First-principles data

## Na3ReBr2Cl6 (C2/m, No. 12)
HSE06 results
calculated band gap: 0.66 eV

## rubidium thallium iron bromide (RbTlFe2Br8) (P-1, No. 2)
HSE06 results
calculated band gap: 2.96 eV

## Th(SeO3)(SeO4) (P2_1/c, No. 14)
HSE06 results
calculated band gap: 5.97 eV

## lithium neodymium thulium selenide (Li3NdTm2Se6) (C2/m, No. 12)
HSE06 results
remark: 4f levels left out
calculated band gap: 2.35 eV

## Sr5Ag2F12 (C2/m)
HSE06 results
calculated band gap: 4.64 eV

## yttrium rhodium telluride (Y4RhTe3) (P2/c, No. 13)
HSE06 results
calculated band gap: 0.00 eV

## barium magnesium germanide (Ba3MgGe2) (Ibam, No. 72)
r2SCAN results
calculated band gap: 0.27 eV

## rubidium lutetium zinc oxide (RbLuZnO3) (Cmcm, No. 63)
HSE06 results
calculated band gap: 4.34 eV

## ZnSbN (Cm, No. 8)
HSE06 results
calculated band gap: 0.00 eV

## thallium manganese zirconium selenide (Tl2MnZr2Se6) (C2/m, No. 12)
HSE06 results
calculated band gap: 1.26 eV

## Hf3Fe4Ge2Si2 (Immm, No. 71)
HSE06 results
calculated band gap: 0.00 eV

## rubidium neodymium telluride (RbNdTe4) (P4/nbm, No. 125)
HSE06 results
remark: 4f levels left out
calculated band gap: 0.79 eV

## CH6ClNO (Pbcm, No. 57)
r²SCAN+rVV10 results
calculated band gap: 5.95 eV

## C15H16Cl2N2Pd (P-1, No. 2)
HSE06 results
calculated band gap: 2.76 eV

## TlAs4O6I (P6/mmm)
HSE06 results
calculated band gap: 3.67 eV

## cerium rhodium telluride (CeRhTe) (F-43m, No. 216)
HSE06 results
calculated band gap: 1.25 eV

## K3SbS4 (potassium tetrathioantimonate) (Cmc2_1, No. 36)
HSE06 results
calculated band gap: 3.40 eV

## TiGeSe (P4/nmm, No. 129)
HSE06 results
calculated band gap: 0.00 eV

## cesium sodium palladium antimonide (CsNaPdSb2) (Cmcm, No. 63)
HSE06 results
calculated band gap: 1.06 eV

## Y2Ru3 intermetallic (Cmce, No. 64)
HSE06 results
calculated band gap: 0.00 eV

## C4H8Li2O8 (P-1)
HSE06 results
calculated band gap: 6.45 eV

## francium sodium mercury selenide (FrNaHgSe2) (Cmme, No. 67)
HSE06 results
calculated band gap: 2.77 eV

## SrCuSi4O10 (strontium copper tetrasilicate) (P4/ncc, No. 130)
HSE06 results
calculated band gap: 4.70 eV

## Rb3SbAt (C2/m, No. 12)
r²SCAN+rVV10 results
calculated band gap: 0.32 eV